Calculated properties

an index that was given by hand gives tetragonal La2BaSe2F4 (space group I4/mmm, #139) (gap: HSE06, wavelength: 193, period: 100, width: 30, height: 150) (remark: a lower bound, with an index that was given by hand) a polarization extinction ratio (PER) of the wire grid at 193 nm of 64.4 dB.
Meep, on r2SCAN+U with the gap of HSE06 gives Ba2Cu3O5 (space group Cmmm) a polarization extinction ratio (PER) of the wire grid at 193 nm of 12.1 dB and a transmittance of the wire-grid polariser at a wavelength of 193 nm of 44 %.
Meep, on r2SCAN+U with the gap of HSE06 predicts that tetragonal TiGeVO6 (space group P4_2nm, #102) has a polarization extinction ratio (PER) of the wire grid at 193 nm of 48.5 dB and a transmittance of the wire-grid polariser at a wavelength of 193 nm of 28 %.
Meep, on r2SCAN with the gap of HSE06 predicts that monoclinic NbTa2Ti4Al3O20 (space group C2/m, #12) has a polarization extinction ratio (PER) of the wire grid at 193 nm of 34.3 dB and a transmittance of the wire-grid polariser at a wavelength of 193 nm of 26 %.
Meep, on r2SCAN with the gap of HSE06 gives orthorhombic NaTaO3 (space group Pnma) a polarization extinction ratio (PER) of the wire grid at 193 nm of 37.3 dB and a transmittance of the wire-grid polariser at a wavelength of 193 nm of 26 %.
Meep, on r2SCAN with the gap of HSE06 predicts that Ba3GaN3HF (space group P-1) has a polarization extinction ratio (PER) of the wire grid at 193 nm of 36.6 dB and a transmittance of the wire-grid polariser at a wavelength of 193 nm of 29 %.
an index that was given by hand predicts that tetragonal SiSe2 (silicon diselenide) (space group I-42d, #122) (gap: HSE06, wavelength: 193, period: 100, width: 30, height: 150) (remark: a lower bound, with an index that was given by hand) has a polarization extinction ratio (PER) of the wire grid at 193 nm of 64.4 dB.
an index that was given by hand gives cubic RuBa2H6 (space group Fm-3m, #225) (gap: HSE06, wavelength: 193, period: 100, width: 30, height: 150) (remark: with an index that was given by hand) a polarization extinction ratio (PER) of the wire grid at 193 nm of 59.8 dB, a transmittance of the wire-grid polariser at a wavelength of 193 nm of 28 %, a real part of the film's complex refractive index at 193 nm of 2.20 and a k (film, λ = 193 nm) of 1.17.
Meep, on r2SCAN gives orthorhombic RuCoP2 (space group Pmn2_1, #31) a polarization extinction ratio (PER) of the wire grid at 193 nm of 25.6 dB and a transmittance of the wire-grid polariser at a wavelength of 193 nm of 34 %.
Meep, on r2SCAN+rVV10 with the gap of HSE06 predicts that orthorhombic NaGe3N4 (space group Aea2, #41) has a polarization extinction ratio (PER) of the wire grid at 193 nm of 31.9 dB and a transmittance of the wire-grid polariser at a wavelength of 193 nm of 26 %.
Meep, on r2SCAN+rVV10 with the gap of HSE06 gives SbOF (space group P21/c) a polarization extinction ratio (PER) of the wire grid at 193 nm of 24.1 dB and a transmittance of the wire-grid polariser at a wavelength of 193 nm of 33 %.
Meep, on r2SCAN with the gap of HSE06 predicts that MgAu2O3 (space group P6322) has a polarization extinction ratio (PER) of the wire grid at 193 nm of 19.0 dB and a transmittance of the wire-grid polariser at a wavelength of 193 nm of 28 %.
Meep, on r2SCAN+rVV10 with the gap of HSE06 predicts that As2O2S (space group P1) has a polarization extinction ratio (PER) of the wire grid at 193 nm of 40.6 dB and a transmittance of the wire-grid polariser at a wavelength of 193 nm of 26 %.
Meep, on r2SCAN predicts that tetragonal RuCoSi2 (space group P4/mmm, #123) has a polarization extinction ratio (PER) of the wire grid at 193 nm of 31.6 dB and a transmittance of the wire-grid polariser at a wavelength of 193 nm of 24 %.
Meep, on r2SCAN with the gap of HSE06 gives K8Ba4Y4Se11SI3Br (space group P21/m) a polarization extinction ratio (PER) of the wire grid at 193 nm of 45.2 dB and a transmittance of the wire-grid polariser at a wavelength of 193 nm of 27 %.
Meep, on r2SCAN with the gap of HSE06 gives triclinic ordered Ba2.5Ca0.5GaN3 (space group P1, #1) a polarization extinction ratio (PER) of the wire grid at 193 nm of 31.9 dB and a transmittance of the wire-grid polariser at a wavelength of 193 nm of 29 %.
an index that was given by hand gives hexagonal Mg2La7N8 (space group P6_3/mmc, #194) (gap: HSE06, wavelength: 193, period: 100, width: 30, height: 150) (remark: with an index that was given by hand) a polarization extinction ratio (PER) of the wire grid at 193 nm of 38.3 dB, a transmittance of the wire-grid polariser at a wavelength of 193 nm of 26 %, a real part of the film's complex refractive index at 193 nm of 2.33 and a k (film, λ = 193 nm) of 1.32.
Meep, on r2SCAN+rVV10 with the gap of HSE06 predicts that rhombohedral GeSb2Se4 (space group R3m, #160) has a polarization extinction ratio (PER) of the wire grid at 193 nm of 12.5 dB and a transmittance of the wire-grid polariser at a wavelength of 193 nm of 25 %.
Meep, on r2SCAN with the gap of HSE06 gives hexagonal Ta6Ba3Si4O26 (space group P-62m, #189) a polarization extinction ratio (PER) of the wire grid at 193 nm of 28.2 dB and a transmittance of the wire-grid polariser at a wavelength of 193 nm of 30 %.
Meep, on r2SCAN predicts that hexagonal FeNi2S3 (space group P-62m, #189) (gap: own, wavelength: 193, period: 100, width: 30, height: 150) has a polarization extinction ratio (PER) of the wire grid at 193 nm of 32.8 dB and a transmittance of the wire-grid polariser at a wavelength of 193 nm of 26 %.
Meep, on r2SCAN with the gap of HSE06 gives orthorhombic Fe2CoSe2S (space group Pmmn, #59) a polarization extinction ratio (PER) of the wire grid at 193 nm of 30.3 dB and a transmittance of the wire-grid polariser at a wavelength of 193 nm of 31 %.
Meep, on r2SCAN+rVV10 with the gap of G0W0 from r2SCAN gives triclinic Sb8O8BrCl3F4 (space group P1, #1) (gap: G0W0, wavelength: 193, period: 100, width: 30, height: 150) a polarization extinction ratio (PER) of the wire grid at 193 nm of 34.4 dB and a transmittance of the wire-grid polariser at a wavelength of 193 nm of 24 %.
Meep, on r2SCAN with the gap of HSE06 predicts that Ge4SiO4TeSe5 (space group P-4) has a polarization extinction ratio (PER) of the wire grid at 193 nm of 49.0 dB and a transmittance of the wire-grid polariser at a wavelength of 193 nm of 27 %.
Meep, on r2SCAN predicts that BaMgSi (space group P4/nmm) has a polarization extinction ratio (PER) of the wire grid at 193 nm of 6.5 dB and a transmittance of the wire-grid polariser at a wavelength of 193 nm of 24 %.
Meep, on r2SCAN with the gap of HSE06 gives hexagonal Zn8MgCa5O2N8 (space group P6_3mc, #186) a polarization extinction ratio (PER) of the wire grid at 193 nm of 62.5 dB and a transmittance of the wire-grid polariser at a wavelength of 193 nm of 28 %.
Meep, on r2SCAN with the gap of HSE06 gives hexagonal AlInO3 (space group P6_3/mmc, #194) a polarization extinction ratio (PER) of the wire grid at 193 nm of 8.9 dB and a transmittance of the wire-grid polariser at a wavelength of 193 nm of 58 %.
Meep, on r2SCAN+rVV10 predicts that Li3Se4 (space group C2) (gap: own, wavelength: 193, period: 100, width: 30, height: 150) has a polarization extinction ratio (PER) of the wire grid at 193 nm of 38.3 dB and a transmittance of the wire-grid polariser at a wavelength of 193 nm of 26 %.
Meep, on r2SCAN with the gap of HSE06 predicts that monoclinic AlYSe2Cl2 (space group P2/c, #13) has a polarization extinction ratio (PER) of the wire grid at 193 nm of 36.2 dB and a transmittance of the wire-grid polariser at a wavelength of 193 nm of 23 %.
an index that was given by hand predicts that YRhO3 (space group Pnma) (gap: HSE06, wavelength: 193, period: 100, width: 30, height: 150) (remark: with an index that was given by hand) has a polarization extinction ratio (PER) of the wire grid at 193 nm of 49.7 dB, a transmittance of the wire-grid polariser at a wavelength of 193 nm of 28 %, a real part of the film's complex refractive index at 193 nm of 2.24 and a k (film, λ = 193 nm) of 1.14.
Meep, on r2SCAN with the gap of HSE06 predicts that tetragonal Zn2CdTeI2Br2 (space group I-4m2, #119) (gap: HSE06, wavelength: 193, period: 100, width: 30, height: 150) has a polarization extinction ratio (PER) of the wire grid at 193 nm of 41.5 dB and a transmittance of the wire-grid polariser at a wavelength of 193 nm of 27 %.
Meep, on r2SCAN gives tetragonal GaPd5La2O2 (space group I4/mmm, #139) a polarization extinction ratio (PER) of the wire grid at 193 nm of 19.0 dB and a transmittance of the wire-grid polariser at a wavelength of 193 nm of 27 %.
Meep, on r2SCAN gives Fe4Pd5 (space group I4/mmm) a polarization extinction ratio (PER) of the wire grid at 193 nm of 10.6 dB and a transmittance of the wire-grid polariser at a wavelength of 193 nm of 24 %.